DFT results

Crystal & System & Functional & Remark & Result \\
\hline
elementary step O$_2$* → 2O* on Ru(0001) in the presence of 5.9 CO* per nm² & 1.02 nm² cell & RPBE//rev-vdW-DF2 & no saddle, as the path falls straight to the products & energy of the highest point on the proposed reaction path with respect to the isolated adsorbed products 3.45 eV \\
elementary step N$_2$O* → N$_2$* + O* on EtCp-covered Rh(111) (1.9 EtCp nm⁻²) & 1.57 nm² cell & RPBE//rev-vdW-DF2 & no saddle was found on the path; the top lies below the separated reactants or products & energy of the highest point on the proposed reaction path with respect to the isolated adsorbed products 2.57 eV; barrier along the proposed path, relative to the gas-phase reactant 0.26 eV \\
reaction AlH(CH3)2* → AlH(CH3)* + CH3* on Al-terminated γ-TiAl(110) precovered with 3.7 CH3CH(CH3)O per nm² & 1.37 nm² cell & rev-vdW-DF2 & this method missed its lab check on clean surfaces' barriers; the layer rearranges into a higher form than its reference, and a lower one may exist; the search may have missed a lower arrangement of the layer; the barrier may be far too high, as the top wasn't joined to the reactant; no saddle, as the path falls straight to the products; further bonds break past the saddle & energy of the highest point on the proposed reaction path with respect to the isolated adsorbed products 1.44 eV \\